With DFT-r2SCAN, we obtain for TaW3Mo4 in Pmmm (-1.5% isotropic strain within the (100) plane) a calculated energy gap of 0.00 eV.